DFT results

[r2SCAN] Al4NP2As [Pmm2] (remark: doubtful): static dielectric constant = 11.4
[PBEsol] Ca2GeTe2F2 [P-4m2]: static dielectric constant = 17.9
[SG4] trigonal RbLi₂ScAs₂ [P3̄m1, trigonal] (remark: doubtful): static dielectric constant = 27.5
[r2SCAN] RbSrIrH6 [F-43m], on the lattice of CsSrIrH6: static dielectric constant = 11.3